Relaxed structures from a DFT study of Cr on Ta's site at the 1/2⟨111⟩ screw dislocation in Ta (Im-3m)

They can include metastable forms and reference structures, such as a clean host or a free molecule. Learned potentials proposed many of the starting structures, and made any amorphous part.

The defect in the dipole's cell (CrTa404), relaxed in PBEsol with the first 222 atoms held:
405
Lattice="20.1175 -20.9409 1.3583 20.1175 20.9409 -1.3583 0 0 8.5265" pbc="T T T"
Ta 20.804 17.443 -1.094
Ta 27.516 10.471 -0.531
Ta 15.443 8.143 -0.408
Ta 23.479 8.151 -0.363
Ta 15.443 12.799 -0.393
Ta 23.48 12.792 -0.355
Ta 19.458 5.823 -0.274
Ta 19.456 10.471 -0.34
Ta 23.482 3.508 -0.218
Ta 19.46 15.12 -0.248
Ta 19.476 1.164 -0.065
Ta 19.476 19.778 -0.01
Ta 10.098 3.543 0.249
Ta 4.705 -1.177 0.336
Ta 30.21 1.193 0.26
Ta 30.211 5.833 0.265
Ta 36.921 -1.159 0.41
Ta 11.452 -3.509 0.509
Ta 14.115 5.815 0.529
Ta 26.17 8.152 0.489
Ta 14.104 10.471 0.475
Ta 26.17 12.791 0.496
Ta 26.166 3.521 0.641
Ta 18.118 8.146 0.607
Ta 22.138 10.472 0.596
Ta 18.118 12.797 0.62
Ta 8.746 1.156 0.714
Ta 32.955 1.214 0.72
Ta 22.137 5.828 0.661
Ta 22.138 15.115 0.682
Ta 31.557 -5.825 0.795
Ta 18.129 3.491 0.756
Ta 18.13 17.451 0.797
Ta 7.401 -5.836 0.891
Ta 14.124 1.143 0.868
Ta 22.152 1.173 0.875
Ta 3.366 -3.504 1.169
Ta 35.57 -3.484 1.158
Ta 7.351 -1.213 1.179
Ta 31.56 -1.156 1.185
Ta 28.863 8.154 1.301
Ta 28.854 3.51 1.389
Ta 12.771 8.145 1.365
Ta 12.771 12.797 1.38
Ta 12.771 3.489 1.484
Ta 24.823 5.833 1.543
Ta 16.779 10.472 1.513
Ta 24.824 10.471 1.48
Ta 10.095 -5.832 1.634
Ta 30.208 -3.543 1.65
Ta 10.096 -1.192 1.639
Ta 16.785 5.818 1.579
Ta 20.797 8.15 1.568
Ta 20.796 12.794 1.581
Ta 16.786 15.125 1.607
Ta 24.825 15.109 1.56
Ta 20.803 3.499 1.711
Ta 20.804 17.443 1.748
Ta 16.803 1.158 1.829
Ta 24.821 1.179 1.782
Ta 34.231 -5.815 1.916
Ta 6.049 -3.521 2.023
Ta 31.567 3.509 1.977
Ta 12.84 -1.213 2.105
Ta 28.862 -1.151 2.151
Ta 11.442 5.825 2.249
Ta 2.035 -1.172 2.281
Ta 34.24 -1.143 2.297
Ta 27.516 10.471 2.311
Ta 27.517 5.838 2.362
Ta 15.443 8.143 2.435
Ta 15.443 12.799 2.449
Ta 23.479 8.151 2.48
Ta 19.456 10.471 2.502
Ta 23.48 12.792 2.488
Ta 11.444 1.152 2.59
Ta 27.466 1.213 2.636
Ta 15.453 3.483 2.594
Ta 23.482 3.508 2.624
Ta 19.458 5.823 2.568
Ta 19.46 15.12 2.594
Ta 8.746 -8.153 2.663
Ta 8.739 -3.509 2.764
Ta 19.476 1.164 2.777
Ta 19.476 19.778 2.833
Ta 32.885 -3.49 2.888
Ta 30.21 1.193 3.102
Ta 10.098 3.543 3.091
Ta 30.211 5.833 3.107
Ta 4.705 -1.177 3.178
Ta 36.921 -1.159 3.252
Ta 26.17 8.152 3.331
Ta 14.104 10.471 3.317
Ta 26.17 12.791 3.339
Ta 11.452 -3.509 3.352
Ta 14.115 5.815 3.371
Ta 18.118 8.146 3.449
Ta 22.138 10.472 3.438
Ta 26.166 3.521 3.483
Ta 22.137 5.828 3.503
Ta 18.118 12.796 3.462
Ta 22.138 15.115 3.524
Ta 31.557 -5.825 3.637
Ta 8.746 1.156 3.556
Ta 32.955 1.214 3.562
Ta 18.129 3.491 3.598
Ta 18.13 17.451 3.639
Ta 7.401 -5.836 3.733
Ta 14.124 1.143 3.71
Ta 22.152 1.173 3.717
Ta 3.366 -3.504 4.011
Ta 35.569 -3.484 4
Ta 7.351 -1.213 4.021
Ta 31.56 -1.156 4.027
Ta 28.863 8.154 4.143
Ta 28.854 3.51 4.232
Ta 12.771 8.145 4.207
Ta 12.771 12.797 4.222
Ta 12.771 3.489 4.326
Ta 24.824 10.471 4.322
Ta 16.785 5.818 4.422
Ta 24.823 5.833 4.386
Ta 20.797 8.15 4.41
Ta 16.779 10.472 4.355
Ta 20.796 12.794 4.423
Ta 16.786 15.125 4.449
Ta 24.825 15.109 4.402
Ta 10.095 -5.832 4.476
Ta 30.208 -3.543 4.492
Ta 10.096 -1.192 4.481
Ta 24.821 1.179 4.624
Ta 20.803 3.499 4.553
Ta 20.804 17.443 4.59
Ta 16.803 1.158 4.671
Ta 34.231 -5.815 4.759
Ta 31.567 3.509 4.819
Ta 6.049 -3.521 4.865
Ta 12.84 -1.213 4.947
Ta 28.862 -1.152 4.993
Ta 2.035 -1.172 5.123
Ta 34.24 -1.143 5.139
Ta 11.441 5.825 5.091
Ta 27.517 5.837 5.204
Ta 27.516 10.471 5.153
Ta 15.443 8.143 5.277
Ta 23.479 8.151 5.322
Ta 19.456 10.471 5.344
Ta 15.443 12.799 5.292
Ta 23.48 12.792 5.33
Ta 11.444 1.152 5.432
Ta 15.453 3.483 5.436
Ta 19.458 5.823 5.41
Ta 19.46 15.12 5.436
Ta 8.746 -8.153 5.505
Ta 27.466 1.213 5.478
Ta 23.482 3.508 5.466
Ta 8.739 -3.509 5.606
Ta 19.476 1.164 5.619
Ta 32.885 -3.489 5.73
Ta 19.476 19.778 5.675
Ta 30.21 1.193 5.944
Ta 10.098 3.543 5.934
Ta 30.211 5.833 5.949
Ta 4.705 -1.177 6.02
Ta 36.921 -1.159 6.094
Ta 11.452 -3.509 6.194
Ta 14.115 5.815 6.213
Ta 26.17 8.152 6.173
Ta 14.104 10.471 6.159
Ta 26.17 12.791 6.181
Ta 26.166 3.521 6.325
Ta 22.137 5.828 6.345
Ta 18.118 8.146 6.291
Ta 22.138 10.472 6.28
Ta 18.118 12.796 6.304
Ta 8.746 1.156 6.398
Ta 32.955 1.214 6.405
Ta 18.129 3.491 6.441
Ta 22.138 15.115 6.365
Ta 31.557 -5.825 6.479
Ta 18.13 17.451 6.481
Ta 7.401 -5.836 6.575
Ta 14.124 1.143 6.553
Ta 22.152 1.173 6.559
Ta 35.569 -3.484 6.842
Ta 3.366 -3.504 6.854
Ta 7.351 -1.213 6.863
Ta 31.56 -1.156 6.869
Ta 12.771 8.145 7.049
Ta 28.863 8.154 6.985
Ta 28.854 3.51 7.073
Ta 12.771 12.797 7.063
Ta 12.771 3.489 7.168
Ta 24.823 5.833 7.227
Ta 16.779 10.472 7.197
Ta 24.824 10.471 7.163
Ta 24.825 15.109 7.244
Ta 10.095 -5.832 7.318
Ta 30.208 -3.543 7.334
Ta 10.096 -1.192 7.323
Ta 16.785 5.818 7.263
Ta 20.797 8.15 7.252
Ta 20.796 12.794 7.264
Ta 16.786 15.125 7.291
Ta 20.803 3.499 7.395
Ta 16.803 1.158 7.513
Ta 24.821 1.179 7.466
Ta 34.231 -5.815 7.6
Ta 6.049 -3.521 7.707
Ta 31.567 3.509 7.661
Ta 12.839 -1.213 7.789
Ta 28.862 -1.152 7.835
Ta 11.442 5.825 7.933
Ta 2.035 -1.172 7.965
Ta 34.24 -1.143 7.981
Ta 27.517 5.838 8.046
Ta 8.746 -8.153 8.347
Ta 11.444 1.152 8.274
Ta 27.466 1.213 8.32
Ta 15.453 3.483 8.277
Ta 8.739 -3.509 8.448
Ta 32.885 -3.489 8.572
Ta 11.428 10.471 -0.602
Ta 34.258 3.523 -0.125
Ta 6.072 5.818 -0.014
Ta 15.486 -1.181 0.116
Ta 10.092 8.146 0.262
Ta 27.534 -3.49 0.416
Ta 27.531 -8.145 0.532
Ta 11.444 -8.153 0.599
Ta 4.733 3.491 0.743
Ta 18.155 -1.174 1.023
Ta 26.181 -1.144 1.032
Ta 32.908 5.839 1.009
Ta 22.175 -3.493 1.145
Ta 8.746 5.827 1.105
Ta 18.17 -15.107 1.211
Ta 18.171 -5.834 1.232
Ta 22.179 -12.782 1.288
Ta 18.183 -10.471 1.312
Ta 22.18 -8.159 1.301
Ta 14.142 -3.522 1.257
Ta 14.138 -12.788 1.407
Ta 26.196 -10.47 1.419
Ta 14.138 -8.153 1.414
Ta 26.188 -5.817 1.374
Ta 3.384 1.163 1.49
Ta 10.097 -10.47 1.63
Ta 30.21 -8.145 1.635
Ta 35.602 1.18 1.562
Ta 20.829 -19.773 1.909
Ta 7.419 3.493 1.854
Ta 20.829 -1.167 1.965
Ta 16.823 -17.434 2.083
Ta 20.848 -15.109 2.145
Ta 16.824 -3.509 2.113
Ta 24.85 -3.489 2.15
Ta 31.564 8.155 2.079
Ta 20.849 -5.832 2.172
Ta 11.428 10.471 2.24
Ta 16.832 -12.782 2.254
Ta 24.851 -12.795 2.293
Ta 20.849 -10.47 2.305
Ta 16.833 -8.159 2.262
Ta 24.851 -8.146 2.308
Ta 12.797 -10.47 2.433
Ta 12.792 -5.838 2.38
Ta 6.065 1.145 2.444
Ta 28.874 -10.47 2.497
Ta 28.861 -5.826 2.493
Ta 38.273 1.176 2.459
Ta 34.259 3.524 2.717
Ta 6.067 5.821 2.826
Ta 23.502 -1.16 2.913
Ta 19.502 -17.432 2.991
Ta 19.503 -3.508 3.028
Ta 15.486 -1.181 2.958
Ta 23.509 -15.105 3.145
Ta 19.507 -12.795 3.148
Ta 10.09 8.146 3.105
Ta 15.488 -15.103 3.179
Ta 23.53 -10.47 3.217
Ta 19.507 -8.146 3.161
Ta 15.489 -5.838 3.196
Ta 23.51 -5.836 3.173
Ta 15.503 -10.47 3.273
Ta 27.533 -3.491 3.258
Ta 27.526 -12.792 3.361
Ta 11.446 -8.154 3.441
Ta 27.526 -8.148 3.375
Ta 4.734 3.491 3.585
Ta 32.908 5.839 3.85
Ta 22.174 -17.44 3.945
Ta 18.156 -1.176 3.865
Ta 26.181 -1.144 3.873
Ta 8.745 5.827 3.946
Ta 22.176 -3.5 3.986
Ta 18.172 -15.105 4.059
Ta 22.146 -12.72 4.149
Ta 18.173 -5.836 4.079
Ta 14.143 -3.523 4.1
Ta 14.144 -12.786 4.247
Ta 18.255 -10.471 4.173
Ta 22.145 -8.221 4.162
Ta 26.184 -5.82 4.213
Ta 26.191 -10.47 4.267
Ta 14.144 -8.155 4.254
Ta 3.384 1.164 4.332
Ta 35.602 1.179 4.404
Ta 10.096 -10.47 4.472
Ta 30.207 -8.146 4.478
Ta 7.419 3.493 4.695
Ta 20.829 -19.772 4.751
Ta 20.829 -1.168 4.806
Ta 16.826 -17.43 4.927
Ta 31.563 8.155 4.921
Ta 20.847 -15.098 4.988
Ta 20.848 -5.843 5.014
Ta 16.827 -3.513 4.957
Ta 24.85 -3.489 4.991
Ta 16.843 -12.781 5.096
Ta 24.846 -12.788 5.134
Cr 20.844 -10.47 5.083
Ta 16.844 -8.161 5.104
Ta 24.845 -8.153 5.15
Ta 11.428 10.471 5.082
Ta 12.792 -5.839 5.221
Ta 12.796 -10.47 5.274
Ta 28.869 -10.47 5.341
Ta 28.86 -5.826 5.334
Ta 6.065 1.145 5.287
Ta 38.272 1.177 5.301
Ta 34.26 3.524 5.559
Ta 6.067 5.821 5.669
Ta 19.503 -17.431 5.833
Ta 15.486 -1.18 5.8
Ta 23.501 -1.161 5.755
Ta 19.504 -3.509 5.87
Ta 10.092 8.147 5.947
Ta 15.489 -15.103 6.021
Ta 23.515 -15.114 5.976
Ta 19.554 -12.716 5.975
Ta 23.441 -10.471 6.04
Ta 19.553 -8.226 5.987
Ta 15.49 -5.838 6.038
Ta 23.515 -5.827 6.004
Ta 15.491 -10.47 6.105
Ta 27.533 -3.491 6.1
Ta 27.526 -12.792 6.203
Ta 27.526 -8.148 6.218
Ta 11.446 -8.154 6.283
Ta 4.735 3.486 6.428
Ta 18.155 -1.176 6.707
Ta 26.181 -1.144 6.715
Ta 32.908 5.839 6.691
Ta 22.174 -17.44 6.787
Ta 22.175 -3.499 6.828
Ta 8.746 5.828 6.787
Ta 18.178 -15.095 6.89
Ta 18.18 -5.847 6.911
Ta 14.143 -3.522 6.941
Ta 22.19 -12.797 6.974
Ta 18.163 -10.471 7
Ta 22.19 -8.143 6.987
Ta 14.144 -12.786 7.089
Ta 26.18 -10.47 7.098
Ta 14.143 -8.155 7.097
Ta 26.183 -5.82 7.056
Ta 3.384 1.162 7.174
Ta 35.602 1.18 7.246
Ta 10.096 -10.47 7.314
Ta 30.209 -8.146 7.319
Ta 7.42 3.492 7.538
Ta 20.829 -19.773 7.592
Ta 20.829 -1.167 7.647
Ta 16.826 -17.429 7.768
Ta 20.842 -15.107 7.83
Ta 16.827 -3.514 7.798
Ta 24.852 -3.484 7.835
Ta 31.561 8.154 7.763
Ta 16.835 -12.788 7.938
Ta 20.847 -10.47 7.858
Ta 16.836 -8.153 7.947
Ta 20.843 -5.834 7.856
Ta 24.854 -12.791 7.976
Ta 24.854 -8.15 7.992
Ta 12.79 -10.47 8.119
Ta 12.792 -5.839 8.063
Ta 6.065 1.145 8.129
Ta 38.271 1.174 8.143
Ta 28.868 -10.47 8.182
Ta 28.861 -5.827 8.176
Ta 23.501 -1.159 8.597
Ta 19.501 -17.438 8.673
Ta 19.502 -3.503 8.71
Ta 23.516 -15.119 8.825
Ta 19.516 -12.779 8.836
Ta 19.516 -8.163 8.849
Ta 15.483 -15.106 8.862
Ta 23.51 -10.47 8.903
Ta 15.485 -5.835 8.879
Ta 23.517 -5.823 8.852
Ta 27.532 -12.796 9.043
Ta 15.488 -10.47 8.953
Ta 22.174 -17.447 9.63
